Relaxed structures from a DFT study of these cases:
- an N vacancy with added 2 H near the interface of Si3N4 on Si(001)
- an N vacancy near the interface of Si3N4 on Si(001)

They can include metastable forms and reference structures, such as a clean host or a free molecule. Learned potentials proposed many of the starting structures, and made any amorphous part.

A periodic cell (H20N71Si163, charge -1), relaxed in r2SCAN:
254
Lattice="11.5491 0 0 0 11.5491 0 0.5542 0.4135 28.1478" pbc="T T T"
N 6.863 3.507 0.034
N 11.404 5.032 0.061
Si 6.584 8.915 0.063
H 0.094 6.002 0.232
N 6.598 10.598 0.179
N 4.033 3.942 0.455
N 4.168 0.18 0.598
Si 9.737 0.441 0.821
Si 9.936 4.544 0.963
Si 9.735 8.448 0.982
Si 2.473 3.469 1.139
Si 5.634 3.785 1.208
Si 2.817 7.72 1.336
Si 2.554 11.509 1.257
Si 5.657 11.383 1.44
Si 5.213 7.816 1.559
Si 9.981 2.363 2.223
Si 2.121 5.661 2.349
Si 9.776 6.368 2.375
Si 5.882 5.788 2.515
Si 9.635 10.187 2.495
Si 5.99 1.905 2.579
Si 2.161 9.629 2.591
Si 2.273 1.811 2.703
Si 5.715 9.652 2.955
Si 8.037 2.158 3.724
Si 0.183 6.046 3.71
Si 0.208 2.144 3.797
Si 7.874 6.04 3.772
Si 0.098 9.873 3.782
Si 3.962 5.762 3.894
Si 7.827 9.837 3.965
Si 4.146 1.926 4.061
Si 3.835 9.724 4.236
Si 0.181 4.103 5.121
Si 7.926 4.072 5.121
Si 0.162 0.219 5.203
Si 7.889 0.266 5.229
Si 0.162 7.916 5.154
Si 7.851 7.874 5.249
Si 4.041 3.921 5.31
Si 3.942 7.689 5.33
Si 3.998 0.118 5.501
Si 9.823 4.056 6.524
Si 9.803 0.179 6.606
Si 2.058 4.027 6.575
Si 6.015 4.029 6.566
Si 2.014 7.839 6.625
Si 5.925 7.833 6.606
Si 9.803 7.853 6.564
Si 2.007 0.198 6.699
Si 6.006 0.184 6.69
Si 9.802 2.15 7.924
Si 9.804 5.945 7.947
Si 2.03 2.15 7.997
Si 5.968 2.145 7.986
Si 2.046 5.927 7.972
Si 5.96 5.929 7.967
Si 2.057 9.762 7.985
Si 5.962 9.753 7.98
Si 9.795 9.768 7.957
Si 4 2.155 9.303
Si 7.899 2.153 9.323
Si 7.877 5.949 9.321
Si 11.702 5.931 9.347
Si 4 5.956 9.295
Si 7.873 9.74 9.347
Si 4.009 9.774 9.315
Si 11.675 2.152 9.357
Si 11.703 9.745 9.359
Si 4.006 0.186 10.604
Si 7.876 0.187 10.607
Si 11.701 0.177 10.631
Si 3.989 4.071 10.69
Si 7.867 4.069 10.724
Si 4.004 7.846 10.709
Si 7.858 7.821 10.748
Si 11.703 4.062 10.752
Si 11.708 7.818 10.755
Si 5.938 0.231 11.932
Si 2.088 0.216 11.962
Si 9.782 11.678 11.97
Si 2.099 4.084 12.103
Si 5.902 4.09 12.055
Si 9.784 4.076 12.099
Si 2.102 7.838 12.125
Si 5.906 7.828 12.113
Si 9.778 7.777 12.121
Si 5.872 2.134 13.326
Si 9.784 2.064 13.271
Si 2.064 9.866 13.33
Si 5.97 9.875 13.282
Si 2.135 2.112 13.365
Si 9.78 9.761 13.351
Si 2.121 5.939 13.602
Si 5.868 5.916 13.578
Si 9.766 5.912 13.614
Si 7.842 2.046 14.545
Si 11.707 2.039 14.593
Si 4.038 10.048 14.572
Si 7.857 9.73 14.685
Si 11.693 9.791 14.707
Si 4.014 2.233 14.803
Si 7.781 5.79 14.961
Si 11.741 5.926 14.985
Si 3.998 5.939 15.119
Si 7.846 11.726 15.908
Si 4.11 8.243 15.965
Si 11.632 11.738 16.014
Si 4.018 0.313 16.123
Si 11.658 3.798 16.107
Si 7.766 7.842 16.143
Si 7.725 3.694 16.164
Si 11.831 7.989 16.232
Si 3.965 3.843 16.604
H 9.59 9.762 17.159
Si 9.675 0.683 17.278
Si 9.728 3.173 17.296
Si 9.74 8.272 17.305
Si 1.99 0.272 17.384
Si 5.912 8.55 17.447
Si 2.342 8.732 17.378
Si 6.042 11.728 17.386
Si 1.773 3.339 17.716
Si 6.017 3.217 17.872
N 6.091 10.148 18.156
N 2.127 10.292 18.251
N 6.275 1.518 18.506
N 1.615 1.66 18.465
N 2.744 7.537 18.56
H 6.323 6.656 18.736
N 5.662 7.44 18.748
N 6.795 4.632 18.763
N 9.79 4.01 18.896
N 1.295 4.549 18.932
H 11.571 7.255 18.946
H 6.84 10.096 18.857
N 3.941 5.241 19.316
Si 4.17 6.928 19.393
N 11.181 9.87 19.404
Si 9.936 11.107 19.364
Si 8.193 4.23 19.645
Si 1.352 7.413 19.571
Si 9.911 8.649 19.615
Si 11.316 4.244 19.758
Si 5.326 4.277 19.843
Si 1.277 10.175 19.79
H 7.948 0.358 19.973
Si 0.777 1.361 20.025
N 8.823 9.967 20.086
N 10.673 0.821 20.209
Si 6.888 1.335 20.16
Si 2.461 4.959 20.197
H 10.063 1.614 20.368
N 7.601 2.832 20.616
N 0.472 2.902 20.631
N 1.665 8.789 20.605
N 1.737 6.377 20.82
N 1.615 11.558 20.806
H 4.045 10.212 20.89
N 9.394 7.743 21.023
H 6.206 8.759 20.956
N 8.403 5.129 21.119
N 4.178 7.187 21.181
N 10.973 5.047 21.291
N 5.734 5.003 21.429
H 6.534 5.627 21.378
N 5.997 0.633 21.534
Si 2.609 7.734 21.547
H 5.187 3.004 21.589
Si 8.413 9.194 21.587
N 3.081 4.354 21.714
Si 9.651 6.148 21.715
N 6.679 9.264 21.707
N 4.034 10.393 21.896
Si 11.229 3.447 22.023
Si 8.243 3.654 21.979
Si 4.33 5.647 22.102
Si 2.691 11.474 22.215
N 3.235 1.56 22.337
Si 4.968 1.791 22.318
N 9.725 2.764 22.32
Si 5.745 10.593 22.295
H 11.638 8.74 22.479
Si 2.531 3.091 22.764
H 11.054 11.531 22.815
N 11.352 7.974 23.078
N 2.452 8.071 23.138
N 0.836 3 23.177
N 9.001 9.529 23.241
N 9.341 6.41 23.454
N 7.982 3.822 23.706
N 4.277 5.883 23.835
Si 9.859 8.079 23.843
N 2.133 10.837 23.811
N 10.92 11.507 23.826
N 8.24 0.926 23.895
Si 9.091 2.416 23.865
Si 1.147 7.416 23.946
N 5.459 1.931 23.971
N 6.109 10.781 24.021
N 1.401 5.769 24.054
H 4.479 7.935 24.191
Si 9.258 11.066 24.198
N 3.114 3.492 24.322
Si 2.701 9.243 24.328
Si 6.63 0.823 24.529
H 0.637 5.245 24.469
Si 8.412 5.328 24.483
Si 2.871 5.17 24.687
N 4.332 8.798 24.705
Si 12.004 2.733 24.806
Si 0.832 11.53 24.781
N 7.06 6.295 24.886
N 10.289 2.527 25.015
Si 5.512 5.623 24.988
Si 4.467 2.772 25.108
N 1.442 8.415 25.35
Si 5.585 9.744 25.299
N 1.301 1.484 25.544
N 10.13 8.384 25.572
N 5.245 4.132 25.79
N 11.96 4.08 25.868
N 8.84 10.817 25.884
N 9.121 4.87 26.016
Si 10.322 3.712 26.219
N 11.928 10.701 26.158
N 6.604 0.959 26.261
N 7.005 8.821 26.302
Si 11.695 9.023 26.272
N 3.927 1.733 26.373
N 2.829 5.312 26.44
Si 6.775 7.057 26.441
Si 8.846 9.201 26.37
N 5.193 6.516 26.543
N 4.759 10.56 26.526
Si 5.037 0.611 27.028
Si 2.3 1.717 26.962
H 4.038 10.016 26.982
Si 1.423 4.578 27.125
Si 4.447 5.062 27.052
Si 8.031 11.901 27.082
H 10.289 3.231 27.6
Si 8.587 5.057 27.679
N 7.784 6.553 27.696
Si 12.013 11.062 27.837
N 9.058 1.314 27.929
N 2.042 3.192 27.94
N 11.622 9.236 28.042
N 2.043 11.882 28.016
H 7.758 2.953 28.136
H 8.384 7.279 28.077
H 2.994 8.318 28.053
N 8.864 8.96 28.077

A periodic cell (H20N71Si163, net moment 1 μB), relaxed in r2SCAN:
254
Lattice="11.5491 0 0 0 11.5491 0 0.5542 0.4135 28.1478" pbc="T T T"
N 6.874 3.509 0.035
N 11.417 5.027 0.069
Si 6.595 8.924 0.069
H 0.109 5.996 0.243
N 6.609 10.608 0.176
N 4.048 3.938 0.459
N 4.182 0.195 0.594
Si 9.75 0.447 0.822
Si 9.95 4.542 0.974
Si 9.749 8.451 0.983
Si 2.488 3.467 1.143
Si 5.648 3.787 1.214
Si 2.824 7.723 1.332
Si 2.569 11.514 1.254
Si 5.668 11.393 1.439
Si 5.22 7.82 1.558
Si 9.989 2.364 2.228
Si 2.131 5.663 2.346
Si 9.786 6.372 2.377
Si 5.891 5.793 2.515
Si 9.643 10.192 2.493
Si 6.001 1.909 2.585
Si 2.169 9.632 2.585
Si 2.28 1.81 2.706
Si 5.721 9.659 2.952
Si 8.045 2.161 3.728
Si 0.192 6.048 3.708
Si 0.215 2.146 3.799
Si 7.882 6.043 3.772
Si 0.105 9.877 3.779
Si 3.969 5.765 3.891
Si 7.832 9.841 3.962
Si 4.153 1.928 4.062
Si 3.84 9.727 4.233
Si 0.184 4.106 5.12
Si 7.931 4.076 5.121
Si 0.165 7.92 5.149
Si 0.166 0.221 5.202
Si 7.893 0.268 5.229
Si 7.853 7.879 5.245
Si 4.045 3.924 5.307
Si 3.944 7.691 5.325
Si 4.001 0.12 5.499
Si 9.825 4.059 6.523
Si 9.805 0.18 6.606
Si 2.062 4.03 6.57
Si 6.017 4.032 6.563
Si 2.016 7.841 6.62
Si 5.926 7.835 6.601
Si 9.805 7.856 6.559
Si 2.009 0.202 6.696
Si 6.008 0.186 6.687
Si 9.8 2.151 7.922
Si 9.801 5.949 7.944
Si 5.965 2.148 7.982
Si 2.029 2.155 7.991
Si 2.044 5.929 7.966
Si 5.957 5.932 7.962
Si 2.058 9.765 7.977
Si 5.96 9.754 7.974
Si 9.795 9.768 7.954
Si 3.996 2.159 9.299
Si 7.894 2.154 9.32
Si 11.699 5.934 9.341
Si 3.996 5.959 9.289
Si 7.871 5.951 9.317
Si 7.869 9.741 9.34
Si 4.006 9.776 9.308
Si 11.673 2.155 9.351
Si 11.705 9.746 9.351
Si 3.997 0.189 10.596
Si 7.868 0.186 10.601
Si 11.702 0.177 10.621
Si 3.977 4.075 10.684
Si 7.852 4.071 10.72
Si 11.688 4.065 10.745
Si 3.997 7.849 10.701
Si 7.851 7.823 10.742
Si 11.716 7.82 10.747
Si 5.927 0.23 11.924
Si 2.083 0.212 11.959
Si 9.781 11.677 11.952
Si 2.082 4.088 12.093
Si 5.886 4.092 12.053
Si 9.766 4.077 12.094
Si 2.104 7.84 12.129
Si 5.894 7.835 12.104
Si 9.781 7.784 12.098
Si 2.105 2.115 13.349
Si 5.84 2.13 13.318
Si 9.769 2.058 13.257
Si 9.79 9.762 13.33
Si 2.067 9.868 13.338
Si 5.948 9.878 13.279
Si 2.111 5.933 13.601
Si 5.843 5.926 13.568
Si 9.769 5.928 13.593
Si 7.818 2.019 14.52
Si 11.683 2.035 14.586
Si 7.858 9.744 14.644
Si 4.033 10.047 14.599
Si 11.688 9.794 14.703
Si 3.974 2.211 14.79
Si 7.775 5.855 14.923
Si 11.728 5.925 14.983
Si 3.982 5.927 15.126
Si 7.845 11.705 15.902
Si 4.06 8.226 15.982
Si 11.602 11.739 16.01
Si 7.841 3.745 16.059
Si 11.669 3.796 16.099
Si 7.759 7.896 16.131
Si 3.976 0.323 16.154
Si 11.807 7.986 16.227
Si 3.979 3.803 16.588
H 9.603 9.814 17.179
Si 9.654 0.677 17.292
Si 9.75 3.163 17.296
Si 9.726 8.32 17.301
Si 1.924 0.256 17.412
Si 5.886 8.56 17.422
Si 2.28 8.73 17.401
Si 6.036 11.763 17.368
Si 6.197 3.183 17.651
Si 1.766 3.321 17.721
N 6.038 10.176 18.163
N 1.958 10.27 18.289
N 6.357 1.564 18.461
N 1.569 1.656 18.483
N 2.717 7.505 18.555
N 6.67 4.415 18.849
N 5.601 7.498 18.757
N 9.757 4.014 18.895
N 1.286 4.554 18.917
H 11.534 7.254 18.942
H 5.399 10.171 18.959
H 6.419 7.035 19.138
N 3.955 5.182 19.332
Si 4.137 6.893 19.378
Si 9.575 11.362 19.511
Si 1.319 7.388 19.562
Si 9.83 8.696 19.606
H 7.655 9.954 19.619
N 10.948 10.009 19.64
Si 8.171 4.142 19.686
Si 11.297 4.254 19.755
Si 1.101 10.189 19.857
H 4.841 2.903 20.037
Si 5.313 4.298 19.97
Si 7.237 1.175 20.103
Si 0.732 1.377 20.053
N 8.571 9.915 20.08
Si 2.442 4.932 20.208
N 10.602 0.94 20.259
H 10.091 1.738 20.613
N 0.495 2.944 20.642
N 1.589 8.774 20.587
N 7.651 2.773 20.672
N 1.736 6.364 20.811
N 1.559 11.57 20.841
H 4.017 10.169 20.898
N 9.314 7.742 21.016
N 8.371 5.11 21.126
N 4.164 7.174 21.167
N 10.956 5.071 21.281
H 6.003 8.488 21.33
N 6.114 0.584 21.481
N 5.708 4.959 21.519
H 6.584 5.477 21.536
Si 2.582 7.744 21.526
N 3.086 4.362 21.725
Si 9.626 6.146 21.717
Si 8.317 9.074 21.695
N 6.599 9.176 21.793
N 4.034 10.411 21.887
Si 11.272 3.489 22.045
Si 8.285 3.626 22.013
Si 4.299 5.655 22.143
Si 5.081 1.834 22.224
Si 2.703 11.506 22.206
N 3.306 1.581 22.28
Si 5.741 10.605 22.305
N 9.78 2.792 22.36
H 11.624 8.747 22.486
Si 2.578 3.08 22.769
H 11.069 11.514 22.813
N 11.35 7.958 23.062
N 2.454 8.091 23.116
N 0.877 3.002 23.181
N 8.998 9.509 23.251
N 9.337 6.404 23.454
N 8.005 3.809 23.727
N 2.152 10.861 23.803
N 10.933 11.488 23.823
N 8.268 0.927 23.893
N 5.5 1.952 23.925
Si 9.127 2.411 23.896
N 4.274 5.908 23.858
Si 1.159 7.426 23.938
Si 9.876 8.062 23.864
N 6.112 10.799 24.026
N 1.414 5.778 24.056
H 4.476 7.928 24.215
Si 9.272 11.066 24.209
N 3.144 3.498 24.321
Si 2.713 9.262 24.313
Si 6.648 0.835 24.52
H 0.65 5.266 24.489
Si 8.423 5.316 24.504
Si 2.877 5.171 24.705
N 4.34 8.813 24.694
Si 12.035 2.74 24.813
Si 0.847 11.535 24.781
N 7.073 6.293 24.889
N 10.323 2.517 25.039
Si 5.523 5.63 25.001
Si 4.503 2.771 25.087
N 1.45 8.434 25.33
Si 5.596 9.75 25.301
N 1.327 1.487 25.538
N 10.144 8.384 25.577
N 5.264 4.134 25.787
N 11.985 4.09 25.867
N 8.853 10.815 25.885
N 9.144 4.864 26.027
Si 10.352 3.712 26.236
N 11.94 10.709 26.158
N 6.622 0.97 26.252
N 3.954 1.731 26.35
N 7.017 8.822 26.299
Si 11.711 9.032 26.275
N 2.844 5.315 26.45
Si 6.79 7.06 26.449
Si 8.855 9.2 26.376
N 4.778 10.562 26.533
N 5.208 6.516 26.55
Si 5.059 0.616 27.025
Si 2.329 1.716 26.954
H 4.058 10.021 26.994
Si 1.442 4.577 27.136
Si 4.464 5.057 27.058
Si 8.046 11.909 27.081
H 10.335 3.236 27.618
Si 8.603 5.057 27.691
N 7.805 6.555 27.696
Si 12.031 11.07 27.839
N 9.079 1.321 27.919
N 2.066 3.187 27.937
H 3.002 8.321 28.047
N 11.636 9.241 28.041
N 2.065 11.883 28.008
H 7.768 2.955 28.136
H 8.398 7.283 28.086
N 8.874 8.965 28.08

A periodic cell (H20N71Si163, charge +1), relaxed in r2SCAN:
254
Lattice="11.5491 0 0 0 11.5491 0 0.5542 0.4135 28.1478" pbc="T T T"
N 6.85 3.528 0.03
N 11.39 5.033 0.079
Si 6.58 8.942 0.076
N 6.573 10.628 0.149
H 0.1 5.994 0.273
N 4.03 3.958 0.476
N 4.162 0.2 0.593
Si 9.732 0.453 0.822
Si 9.924 4.551 0.987
Si 9.732 8.458 0.982
Si 2.471 3.476 1.159
Si 5.636 3.802 1.225
Si 2.813 7.731 1.333
Si 2.549 11.517 1.26
Si 5.653 11.408 1.439
Si 5.209 7.828 1.559
Si 9.974 2.369 2.231
Si 2.119 5.673 2.353
Si 9.77 6.384 2.382
Si 5.885 5.806 2.522
Si 9.635 10.198 2.492
Si 5.99 1.92 2.588
Si 2.161 9.636 2.591
Si 2.268 1.813 2.712
Si 5.719 9.669 2.947
Si 8.036 2.164 3.731
Si 0.181 6.057 3.712
Si 0.203 2.151 3.801
Si 7.873 6.051 3.78
Si 0.099 9.884 3.78
Si 3.962 5.772 3.896
Si 7.828 9.847 3.963
Si 4.144 1.933 4.065
Si 3.838 9.733 4.232
Si 0.181 4.112 5.12
Si 7.928 4.08 5.123
Si 0.163 0.226 5.203
Si 7.891 0.272 5.231
Si 0.162 7.927 5.151
Si 4.043 3.929 5.31
Si 3.945 7.699 5.327
Si 7.851 7.887 5.25
Si 4.001 0.123 5.501
Si 9.825 4.062 6.523
Si 9.805 0.183 6.606
Si 2.059 4.035 6.572
Si 6.017 4.035 6.565
Si 2.016 7.848 6.62
Si 5.927 7.84 6.605
Si 9.805 7.861 6.561
Si 2.009 0.204 6.696
Si 6.009 0.188 6.689
Si 9.806 2.154 7.92
Si 9.807 5.952 7.941
Si 5.972 2.15 7.983
Si 2.033 2.156 7.991
Si 2.048 5.935 7.966
Si 5.963 5.934 7.963
Si 2.061 9.769 7.979
Si 5.965 9.758 7.978
Si 9.799 9.772 7.955
Si 4.003 2.158 9.296
Si 7.904 2.154 9.318
Si 11.703 5.938 9.341
Si 4.004 5.961 9.288
Si 7.882 5.953 9.314
Si 7.877 9.743 9.341
Si 4.012 9.778 9.308
Si 11.679 2.155 9.352
Si 11.709 9.749 9.353
Si 4.009 0.189 10.596
Si 7.884 0.187 10.602
Si 11.707 0.179 10.625
Si 3.993 4.074 10.679
Si 7.875 4.071 10.714
Si 11.706 4.067 10.742
Si 4.008 7.85 10.699
Si 7.864 7.823 10.74
Si 11.715 7.823 10.748
Si 5.943 0.226 11.92
Si 2.093 0.21 11.955
Si 5.91 4.091 12.038
Si 9.791 11.675 11.964
Si 2.103 4.086 12.089
Si 9.789 4.079 12.092
Si 2.108 7.835 12.117
Si 5.911 7.834 12.099
Si 9.785 7.791 12.11
Si 2.13 2.113 13.346
Si 5.876 2.132 13.305
Si 9.8 2.063 13.259
Si 2.066 9.859 13.323
Si 5.974 9.874 13.276
Si 9.785 9.765 13.357
Si 2.129 5.934 13.593
Si 5.875 5.917 13.554
Si 9.791 5.925 13.594
Si 7.849 2.023 14.518
Si 11.714 2.03 14.592
Si 4.04 10.026 14.562
Si 7.855 9.747 14.686
Si 11.703 9.78 14.707
Si 4.013 2.21 14.771
Si 7.799 5.853 14.92
Si 11.754 5.926 14.981
Si 4.014 5.935 15.099
Si 7.839 11.734 15.927
Si 4.12 8.225 15.963
Si 11.642 11.726 16.011
Si 4 0.297 16.098
Si 7.848 3.742 16.064
Si 11.68 3.797 16.101
Si 7.767 7.872 16.154
Si 11.845 7.977 16.236
Si 3.97 3.828 16.546
H 9.61 9.765 17.177
Si 9.686 0.665 17.277
Si 9.76 3.149 17.295
Si 9.753 8.272 17.303
Si 2.363 8.686 17.383
Si 5.997 11.74 17.368
Si 1.996 11.796 17.382
Si 5.899 8.557 17.456
Si 6.135 3.239 17.611
Si 1.784 3.322 17.714
N 6.071 10.169 18.169
N 2.151 10.26 18.25
N 1.63 1.648 18.472
N 6.189 1.612 18.46
N 2.772 7.448 18.552
N 5.651 7.427 18.758
H 6.862 10.125 18.822
N 9.753 3.988 18.902
N 6.632 4.393 18.886
N 1.3 4.532 18.938
H 6.423 6.785 18.905
H 11.584 7.223 18.946
N 3.981 5.119 19.392
Si 4.183 6.847 19.396
N 11.198 9.85 19.418
Si 9.968 11.095 19.36
Si 1.371 7.368 19.56
Si 9.907 8.641 19.611
Si 8.17 4.129 19.679
Si 11.3 4.239 19.758
Si 1.296 10.149 19.778
H 7.778 11.795 19.868
Si 0.778 1.359 20.022
Si 6.848 1.333 20.096
Si 5.329 4.271 20.058
N 8.837 9.979 20.087
N 10.681 0.814 20.218
Si 2.441 4.912 20.237
H 4.874 2.862 20.294
H 10.064 1.601 20.384
N 0.472 2.904 20.639
N 1.708 8.756 20.57
N 7.621 2.752 20.662
N 1.745 6.347 20.83
N 1.621 11.549 20.794
H 6.215 8.854 20.885
H 4.053 10.296 20.851
N 9.349 7.731 21.006
N 8.359 5.085 21.12
N 4.191 7.116 21.193
N 10.94 5.044 21.281
N 5.938 0.699 21.502
Si 2.623 7.712 21.542
N 5.709 4.872 21.635
H 6.561 5.434 21.641
Si 8.417 9.207 21.582
Si 9.611 6.141 21.71
N 6.675 9.316 21.671
N 3.075 4.337 21.763
N 4.028 10.421 21.867
Si 11.229 3.454 22.031
Si 8.267 3.611 22.013
Si 4.293 5.636 22.188
Si 2.658 11.457 22.204
N 3.216 1.598 22.326
N 9.744 2.75 22.343
Si 5.725 10.594 22.3
Si 4.897 1.666 22.401
H 11.614 8.761 22.488
Si 2.498 3.124 22.829
H 11.046 11.552 22.803
N 11.334 7.971 23.059
N 2.446 8.083 23.122
N 0.819 3.01 23.2
N 8.989 9.53 23.231
N 9.316 6.407 23.445
N 7.993 3.81 23.724
Si 9.846 8.076 23.843
N 2.131 10.854 23.795
N 10.915 11.516 23.814
N 8.24 0.934 23.868
N 5.472 2.03 23.929
Si 9.11 2.413 23.896
N 4.24 5.914 23.892
Si 1.135 7.433 23.934
N 6.072 10.836 24.005
N 1.381 5.784 24.071
H 4.478 7.938 24.195
Si 9.258 11.066 24.191
Si 2.698 9.25 24.323
N 3.096 3.519 24.365
Si 6.648 0.858 24.521
H 0.614 5.275 24.503
Si 8.404 5.327 24.503
Si 2.84 5.203 24.744
N 4.34 8.826 24.667
Si 11.994 2.74 24.838
Si 0.822 11.541 24.781
N 7.048 6.297 24.891
Si 5.498 5.647 25.026
N 10.287 2.521 25.054
Si 4.452 2.816 25.146
N 1.435 8.438 25.329
Si 5.587 9.759 25.299
N 1.311 1.489 25.536
N 10.121 8.398 25.562
N 5.238 4.156 25.819
N 11.958 4.089 25.885
N 8.824 10.831 25.864
N 9.12 4.877 26.026
N 6.596 0.995 26.236
N 11.918 10.712 26.152
Si 10.319 3.723 26.251
N 6.998 8.841 26.277
Si 11.688 9.035 26.272
N 3.928 1.727 26.351
Si 6.775 7.081 26.449
Si 8.836 9.217 26.366
N 2.816 5.344 26.48
N 4.75 10.576 26.51
N 5.189 6.543 26.561
Si 5.041 0.618 27.032
Si 2.3 1.717 26.968
H 4.062 10.019 27.002
Si 4.438 5.094 27.091
Si 8.03 11.924 27.072
Si 1.415 4.581 27.157
H 10.293 3.241 27.628
Si 8.583 5.074 27.696
N 7.794 6.578 27.689
Si 12.008 11.071 27.839
N 9.062 1.328 27.912
N 2.055 3.191 27.939
H 2.993 8.332 28.048
N 11.616 9.244 28.033
N 2.044 11.882 28.009
H 7.746 2.974 28.134
H 8.383 7.303 28.089
N 8.856 8.991 28.071
